First-principles data

Crystal & Symmetry & System & Method & Remark & Result \\
\hline
AuWTa$_{2}$ & P4$_{2}$/mmc & - & r²SCAN & - & crystallographic density D$_{x}$ 18.06 g/cc; signed distance to the hull of all other phases (positive above) 240 meV atom⁻¹; crystal binding energy relative to isolated atoms 6.74 eV/atom; N(E$_{F}$) 0.96 per eV per atom \\
Pt$_{5}$MgSi & P4/mmm & - & r²SCAN & - & bulk modulus 212 GPa \\
FeNi$_{19}$O$_{20}$ & C2/m & - & r2SCAN+U & - & crystallographic density D$_{x}$ 6.73 g/cc \\
(0001)-oriented Cr$_{3}$Al$_{2}$N$_{6}$ surface & P6$_{3}$22 & - & r²SCAN & - & E$_{surf}$ 2.77 J/m^2 \\
YPt4B & P6/mmm & (0001) surface, slab: large & r²SCAN & - & r²SCAN adsorption energy of H -0.86 eV; r²SCAN adsorption energy of S -2.45 eV; r2SCAN adsorption energy of H relative to that of S 1.58 eV \\
CuSr$_{2}$LiAs$_{2}$ & P$\bar{6}$m2 & - & DD-RSH-CAM with spin-orbit coupling & - & calculated E$_{g}$ 1.25 eV \\
AlZn$_{3}$NaS$_{5}$ & P2$_{1}$2$_{1}$2$_{1}$ & - & r2SCAN+rVV10 & - & calculated E$_{g}$ 3.21 eV \\
AlMg$_{2}$Ca$_{2}$LiN$_{4}$ & P$\bar{1}$ & - & r²SCAN & - & bulk modulus 109 GPa \\
LaAlSi2 & P-3m1 & (01-13) surface & r²SCAN & - & work function 3.95 eV \\
disodium tellurite & P2$_{1}$/c & - & r2SCAN+rVV10 & - & self-trapping energy E$_{ST}$ of a hole 0.26 eV; depth of the in-gap state of the self-trapped hole 1.21 eV \\
Ba$_{2}$KSi & Cmcm & - & r2SCAN+rVV10 & - & volume 52.1 Å³/atom \\
PbSnNb2S4 & R-3m & (0001) surface & r2SCAN+rVV10 & - & work function 2.60 eV \\
Cd$_{2}$AgMgCa$_{2}$As$_{4}$ & C2/m & - & r²SCAN & - & bulk modulus 56 GPa \\
CaThPa2O8 & P4/mmm & - & r²SCAN & - & magnetization M 0.00 μB/atom \\
CuRuO2 & R-3m & (01-12) surface & LDA & - & work function 4.41 eV \\
Al$_{2}$IrMg & Fm$\bar{3}$m & - & r2SCAN+rVV10 & - & magnetization M 0.00 μB/atom \\
(0001)-oriented AgLu$_{2}$NaO$_{4}$ surface & P$\bar{3}$m1 & against: InP & band alignment (HSE06, as a correction to r2SCAN+rVV10) & about 2.9 eV more on a face of like energy & VBO for holes coming from InP (HSE06, most stable face) -2.91 eV; barrier height min(Φ$_{e}$, Φ$_{h}$) from InP at the HSE06 level -2.91 eV \\
MnPt & Pnma & (010) surface & r²SCAN & - & work function 4.82 eV \\
YAu3 & Pmmn & (201) surface & r²SCAN & - & work function 4.08 eV \\
In$_{2}$CaSe$_{4}$ & Cccm & - & HSE06+D3 & - & calculated min. direct gap 2.77 eV; calculated electronic band gap E$_{g}$ with SOC included 2.39 eV; crystallographic density D$_{x}$ 5.32 g/cc; signed distance to the hull of all other phases (positive above) 18 meV atom⁻¹ \\
Hf$_{24}$PbSi$_{7}$O$_{64}$ & P1 & - & r²SCAN & - & calculated E$_{g}$ 2.92 eV \\
cuprous nitrate & R$\bar{3}$c & - & r²SCAN & - & volume 9.9 Å³/atom \\
(001)-oriented Hf$_{2}$KS$_{4}$ surface & P2$_{1}$/m & - & r²SCAN & - & E$_{surf}$ 0.30 J/m^2 \\
In$_{4}$Zr$_{5}$ & I4/mmm & - & r²SCAN & - & formation energy -0.33 eV/atom \\